Calculated properties

compound & space group & functional & result & experimental value \\
\hline
cubic Ga$_{4}$Sb$_{3}$As & P-43m, #215 & HSE06 & computed smallest direct band-gap energy E$_{g}$,dir 0.71 eV; bandgap calculated with spin–orbit coupling (SOC) 0.25 eV & GaAs0.25Sb0.75 (alloy, F-43m): band gap = 0.68 eV (polycrystal, 300 K, optical) \\
trigonal BaCdZnP$_{2}$ (barium cadmium zinc phosphide) & P3m1, #156 & r2SCAN & volume 24 Å3/atom & - \\
triclinic Zn$_{2}$Ti$_{3}$O$_{8}$ (zinc titanium oxide) & P-1, #2 & PBE0, of the electrons alone, at long wavelengths & optical index n 2.165; Δn 0.312 & - \\
rhombohedral CoAlO$_{3}$ (cobalt aluminum oxide) & R3c, #161 & r²SCAN, quasi-harmonic to first order & r²SCAN orientation-averaged coefficient of linear thermal expansion at room temperature 5.0 ppm/K; linear thermal expansivity α averaged from 300 K to 1000 K using the r2SCAN meta-GGA 7.0 ppm/K; r2SCAN Grüneisen parameter γ at room temperature 1.22; α$_{V}$ B$_{T}$ (300 K, r²SCAN) 3.83 MPa/K & - \\